First-principles data

1. In₃Ga₂Al₃As₈ in P222, No. 16, As(Al)[0] (site 2 of 2), 32-atom supercell: HISS theoretical widest gap near the Fermi level 0.416 eV, theoretical gap between filled and empty levels 0.380 eV
2. Pb₃SnS₄ in P1̄, No. 2: MGGAC theoretical widest gap near the Fermi level 0.379 eV, theoretical gap between filled and empty levels 0.379 eV